First-principles data

At the RPBE//rev-vdW-DF2 level, the reaction Mo(CO)2* → Mo(CO)* + CO* on Mo(110) precovered with 10.7 N per nm² (1.12 nm² cell) (remark: this method puts whole depositions too far uphill; the surface itself rearranges; the layer has a lower arrangement that the search missed) shows a reaction energy with each species adsorbed separately of -0.50 eV.
At the rev-vdW-DF2//r²SCAN+rVV10 level, the reaction Hf(NMe2)4 → C8H23HfN4* + H* (by C-H scission; Hf(NMe2)4 = tetrakis(dimethylamido)hafnium) at a full inhibitor layer of 1,3-dimethylimidazol-2-ylidene (bound by IMe → C5H7N2* + ½ H2; 3.8 per nm²) on Ru(0001) (clean surface) (1.57 nm² surface unit cell) (remark: not checked against measurements; a product has no bond to the surface, and might desorb) shows a ΔE_rxn (separated reactants → adsorbed products) of 0.72 eV.
According to RPBE//rev-vdW-DF2, the dissociation of adsorbed OH into adsorbed H and O on Al-terminated RuAl(100) (remark: not checked against measurements) has a reaction energy with each species adsorbed separately of 0.08 eV.
According to r²SCAN+rVV10//rev-vdW-DF2, NC(O)O* → CO2* + N* on Cu(111) (remark: not checked against measurements) has a reaction energy with each species adsorbed separately of 0.36 eV.
According to rev-vdW-DF2, CH3CH2CH2C* → CH3CH2CHC* + H* on Rh(211) (remark: not checked against measurements) has a reaction energy with each species adsorbed separately of -0.13 eV.
At the rev-vdW-DF2 level, the elementary step W(CH3)* + * → W* + CH3* on W(110) (remark: this method puts whole depositions too far uphill) shows a reaction energy with each species adsorbed separately of -0.37 eV.
At the ωB97M-V//r²SCAN+rVV10 with a CCSD(T) cluster correction level, the reaction O-H* + Si(nPr)(OMe)3 → O-Si(nPr)(OMe)2* + MeOH (Si(nPr)(OMe)3 = trimethoxy(propyl)silane) on SiOCH, modeled as methylated amorphous SiO2 with 2.8 Si-CH3 and 1.4 OH per nm² (1.45 nm² surface unit cell) (remark: not checked against measurements; one patch of a glass that a learned potential made; the slab may have a lower form) shows a ΔE_rxn (separated reactants → adsorbed products) of -1.12 eV, a ΔE_rxn (separated reactants → separated products) of -0.78 eV and a byproduct desorption energy, E_des of 0.34 eV.
According to HSE06-D3(BJ)//r²SCAN+rVV10, the etch step (*N)2SnF2 + HCl(g) → (*N)SnClF2 + *NH (HCl breaking the Sn-N back bond; once the site has reacted with 1 HF; Sn in place of the reacting Si atom; the site also has a dative bond to *NH2) on β-Si3N4(0001) slab capped with 6.0 NH2/nm² and 6.0 NH/nm² (1.50 nm² supercell) (remark: not checked against measurements; other bonds change too) has a ΔE_rxn (separated reactants → product, best site found) of -1.24 eV.
At the optB88-vdW//rev-vdW-DF2 level, the H-elimination step cyclo[C(CH2CH3)CH2CH2CH2CH]* → cyclo[C(CH2CH3)CH2CH2CHCH]* + H* on an Ir(211) slab (remark: not checked against measurements) shows a reaction energy with each species adsorbed separately of -0.61 eV.
At the RPBE//rev-vdW-DF2 level, the reaction Ru(CH3C(CH)C(CH2)CH3)(CO)3* → Ru(CO)3* + CH3C(CH)C(CH2)CH3* on Ru/Si-terminated CsCl-type RuSi(110) (remark: this method puts whole depositions too far uphill) shows a reaction energy with each species adsorbed separately of -0.46 eV.
According to HSE06-D3(BJ)//r²SCAN+rVV10, the reaction Cl* + H* → HCl(g) (recombinative desorption) at an adatom and the nearest rest atom (Si-Cl and Si-H) on otherwise clean 2×2 adatom reconstruction of Si(111) (surface cell area 1.54 nm²) (remark: not checked against measurements) has an energy of reaction to the separated products of 2.73 eV, a pre-desorption reaction energy (to adsorbed products) of 2.30 eV and an E_des (product) of 0.43 eV.
At the RPBE//rev-vdW-DF2 level, the reaction AlClI2* → AlI2* + Cl* on Al/Ir-terminated IrAl(110) (remark: this method puts whole depositions too far uphill) shows a reaction energy with each species adsorbed separately of 0.73 eV.
At the rev-vdW-DF2//r²SCAN+rVV10 level, the reaction O-H* + Hf(NO3)4 → O-Hf(NO3)3* + HNO3 on TiN(111) ending in a complete oxygen layer at the would-be nitrogen sites, with every third O atom bonded to H (0.93 nm² surface unit cell) (remark: not checked against measurements) shows a ΔE_rxn (separated reactants → separated products) of -0.60 eV and a ΔE, separated reactants → separated products, annealed surface of -0.71 eV.
According to rev-vdW-DF2, the reaction Ti(N(CH3)2)3* → Ti(N(CH3)2)2* + N(CH3)2* on Al-terminated γ-TiAl(110) (remark: this method puts whole depositions too far uphill) has a reaction energy with each species adsorbed separately of 0.00 eV.